## β-cristobalite silicon(IV) oxide (110) in I-42d, 12.5 Å film
PBE0@PBE results
electron affinity: 3.63 eV
measured: SiO2 (amorphous): electron affinity 0.9 eV (298 K)

## Pd1 S1 Se1 (100) in Pca21, 11.7 Å film
GGA-PBE results
electron affinity: 4.56 eV